First-principles data

CNb$_{2}$Sn MAX phase (space group P6$_{3}$/mmc, No. 194), $\mathrm{O_{C}}$ defect, 12.5% O; PBE; density of states within about 0.4 eV of the Fermi level: 0.506 states/eV per atom
Sn3GeS4Se4 (space group P-3m1), neutral Ge interstitial, 36-atom cell, from the pure elements; r²SCAN+D3(BJ); defect formation energy: 1.1 eV